Task: estimate the RPBE result for diffusion of the Si vacancy along the coincidence interface of tetragonal MoSi2(110) with N-terminated TiN(111) (4:9 surface unit cells, twist angle 0.1°, in-plane strain in TiN of 0.9% and 0.6%) (remark: the same calculation in r2SCAN missed its lab check; an idealized interface).
Answer: migration barrier in the easiest direction minus the bulk's, plus the segregation energy -0.58 eV

Task: estimate the PBEsol result for diffusion of the pair of substitutional Ta and a vacancy on Si sites along the (114)[1-10] symmetric tilt grain boundary in C11b MoSi2 (remark: not checked against measurements; may depend on the cell's width; may be too low, as the bulk's cell is small).
Answer: migration barrier in the easiest direction minus the bulk's, plus the segregation energy -2.39 eV

Task: estimate the PBEsol result for Σ3 (111)[1-10] symmetric tilt grain-boundary diffusion of interstitial O in CsCl-type RhAl (remark: not checked against measurements).
Answer: migration barrier in the easiest direction minus the bulk's, plus the segregation energy -1.06 eV